DFT results

zinc-blende aluminium arsenide (F-43m, cubic), (Si_Al + V_As) complex, most favourable atomic arrangement for each defect charge by hybrid DFT (HSE06) (remark: the pair may not be bound; it may have changed its form; not checked against measurements) => transition level above the valence band top at -2% biaxial strain in the (001) plane in the most favourable orientation (+2/0) 0.578 eV, transition level above the valence band top at -1% strain under uniaxial stress along [110] in the most favourable orientation (+2/0) 0.779 eV
zinc-blende gallium monophosphide, (Si_Ga + V_Ga) complex, most favourable atomic arrangement for each defect charge by hybrid DFT (HSE06) (remark: the spin is unsure; it may have changed its form; not checked against measurements) => transition level above the valence band top at -2% biaxial strain in the (001) plane in the most favourable orientation (0/-1) 0.481 eV